Calculated properties

hybrid DFT (HSE06) predicts that an O vacancy near the amorphous SiO2/β-Ga2O3(-201) interface (site 3.0 Å inside β-Ga2O3, measured from interface 2, coordinated by 4 Ga) (remark: one site in one model; this method missed its lab check) has an isotropic Ga-69 hyperfine coupling of the atom with the most spin (charge state -1) of 4769.5 MHz.
hybrid DFT (HSE06) predicts that an O vacancy with added F near the Al2O3/GaN(0001) interface (a-Al2O3/GaN(0001) Ga-face, interface 1, 1.1 Å into the a-Al2O3) (remark: one site in one model; this method missed its lab check) has an isotropic Ga-69 hyperfine coupling of the atom with the most spin (charge state 0) of 3154.7 MHz.
hybrid DFT (HSE06) gives a missing As atom with added O near the Al2O3-on-As-terminated-GaAs(001) interface (d = 0.7 Å into GaAs, interface 1: upper As-term. GaAs(001)/Al2O3) (remark: one site in one model; this method missed its lab check) an isotropic Ga-69 hyperfine coupling of the atom with the most spin (charge state 0) of 323.5 MHz.
hybrid DFT (HSE06) predicts that defect complex of an oxygen vacancy and an added hydrogen atom near the a-HfO2/a-InGaZnO4 heterointerface (d_int = 6.3 Å (in a-InGaZnO4, from interface #1)) (remark: one site in one model; the passivant doesn't stay bonded at the defect; its depth differs with its charge; this method missed its lab check) has an isotropic Ga-69 hyperfine coupling of the atom with the most spin (charge state +2) of 1776.8 MHz.